Simulation summary

## aqueous cleavage of the Al-O bond of [Al(OH)3-OSi(OH)3]⁻ (a cluster model of a silicate of Al) by HF with H3O⁺, 3 extra explicit H2O, [preassociated etchant] = 1 M, via initial coordination of the entering group to the metal
LC-ωPBE-D3(BJ)/SMD//B3LYP-D4 results
remark: this method missed its lab check; includes the metal's uptake of water; the metal may hold too few waters; forms with a further bridge, which can be much lower, were left out
G_rel of the reactant complex (RC) at 25 °C, with the infinitely separated reactants set to zero: -48.3 kJ/mol

## Ge–Ge bond scission by HF2⁻ in water for the germanium model cluster Ge(GeH3)(OH)2–GeH3, reactants plus 2 explicit H2O, etchant conc. 1 M, direct non-adduct route
LC-ωPBE-D3(BJ)/SMD//B3LYP-D4 results
remark: this method missed its lab check
G_rel of the reactant complex (RC) at 25 °C, with the infinitely separated reactants set to zero: 19.6 kJ/mol
G(TS1) − G(separated reactants) for Ge-F formation and Ge-Ge cleavage at 25 °C: 135.8 kJ/mol
relative free energy of the post-cleavage intermediate carrying a new group on its center (25 °C, sum of isolated reactants set to zero): 125.2 kJ/mol
Gibbs free energy of TS2 (3 H transfers) relative to the separated reactants at 25 °C: 135.8 kJ/mol
Gibbs free energy of the product complex relative to the separated reactants at 25 °C: 0.2 kJ/mol

## the aqueous cleavage of the Si-O bond of Si(OH)2F-OSiH3 (a cluster model of SiO2) by HF2⁻, 2 further explicit waters, etchant at 1 mol/L, associative path
ωB97M-V/C-PCM//B3LYP-D4 results
remark: this method missed its lab check
G_rel of the reactant complex (RC) at 25 °C, with the infinitely separated reactants set to zero: 4.4 kJ/mol
G(TS1) − G(separated reactants) for Si–F formation at 25 °C: 21.9 kJ/mol
Gibbs energy change from the separated reactants to the first intermediate (adduct) at 25 °C: 4.5 kJ/mol
ΔG(IM2) relative to isolated reactants (adduct, T = 25 °C): 27.8 kJ/mol
Gibbs free energy of the product complex relative to the separated reactants at 25 °C: -5.6 kJ/mol

## aqueous cleavage of the Si-O bond of Si(OSiH3)2(O⁻)-OSiH3 (a cluster model of SiO2 in an alkali) by acid hydrolysis with H3O⁺, associative attack at 1 molar etchant, with 3 more water molecules included explicitly
PBE0-D3(BJ)/SMD//B3LYP-D4 results
remark: this method missed its lab check
G_rel of the reactant complex (RC) at 25 °C, with the infinitely separated reactants set to zero: -57.2 kJ/mol
Gibbs energy change from the separated reactants to the first intermediate (adduct) at 25 °C: -11.8 kJ/mol
ΔG(IM2) relative to isolated reactants (adduct, T = 25 °C): 10.6 kJ/mol
relative Gibbs energy of intermediate 3 (adduct, 25 °C, separated reactants = 0): 2.7 kJ/mol
ΔG(TS4) vs. separated reactants (Si–O cleavage, 25 °C): 5.9 kJ/mol
Gibbs free energy of the product complex relative to the separated reactants at 25 °C: -49.2 kJ/mol

## the aqueous cleavage of the Si-B bond of SiF3-BH3⁻ (a cluster model of boron-doped silicon) by water, 3 further explicit waters, in pure water, associative path
ωB97M-V/SMD//B3LYP-D4 results
remark: this method missed its lab check
G_rel of the reactant complex (RC) at 25 °C, with the infinitely separated reactants set to zero: 25.5 kJ/mol
Gibbs energy change at 25 °C on going from the separated reactants to transition state 1 (Si-O formation accompanied by 2 H transfers): 121.6 kJ/mol
Gibbs energy change from the separated reactants to the first intermediate (adduct) at 25 °C: 100.4 kJ/mol
Gibbs energy ΔG of transition state 2 (transfer of hydrogen) relative to the infinitely separated reactants at 25 °C: 141.1 kJ/mol
ΔG(IM2) relative to isolated reactants (adduct, T = 25 °C): 4.8 kJ/mol
relative Gibbs energy of TS3 (Si-B scission, 25 °C, separated reactants = 0): 23.6 kJ/mol

## Ti(OH)3-NHTi(OH)3 + HF reaction in water (Ti–N cleavage, cluster model of an oxidized Ti nitride surface), 3 added explicit waters, c(etchant) = 1 mol/L, via initial addition of the new group to the metal
PBE0-D3(BJ)/SMD//B3LYP-D4 results
remark: this method missed its lab check; includes the metal's uptake of water; the metal may hold too few waters; forms with a further bridge, which can be much lower, were left out
G_rel of the reactant complex (RC) at 25 °C, with the infinitely separated reactants set to zero: -19.7 kJ/mol